Calculated properties

HSE06 run on Ga7AsSb6 (#44), As_Sb× defect (site 2 of 3), 28-site supercell, all Δμ = 0 relative to the elemental phases (remark: doubtful: it includes the strain energy of another functional's geometry) finished: formation enthalpy = -0.3 eV
SG4 run on PtNi3Al4 (I4/mmm), neutral Al vacancy, 32-atom cell, from the pure elements (remark: doubtful: it includes the strain energy of another functional's geometry) finished: formation enthalpy = 2.5 eV